| Crystal | System | Theory | Closest H···W contact, H of the molecule to W of the surface [Å] | Closest C···W contact, C of the molecule to W of the surface [Å] | Precursor Mo height above the top non-hydrogen atom of the undisturbed layer [Å] | Total Bader charge of the adsorbed molecule [e] |
|---|---|---|---|---|---|---|
| clean W(110) | tricarbonyl(cycloheptatriene)molybdenum adsorbed on a full inhibitor layer of aniline (bound by aniline → C6H6N* + ½ H2; 2.0 per nm²), 1.48 nm² supercell | r²SCAN+rVV10 | 1.99 | 2.25 | 2.2 | -1.19 |